Computed values

We ran PBEsol on r2SCAN+rVV10 geometries on an unsupported (001) thin film of brookite-phase TiO2 with 6 cation layers (1 oxygen per 50 Å² of each face exchanged for 2 chlorine apiece, indices for lattice parameters 9.2, 5.4 and 5.1 Å) (remark: not checked against measurements; these methods wrongly put other TiO2 phases below rutile) and found that its energy relative to bulk rutile (P42/mnm) and free HCl and H2O at 0 K is 97.2 meV per cation and its bulk energy of the corresponding polymorph with respect to rutile (P42/mnm) is -41.9 meV per cation.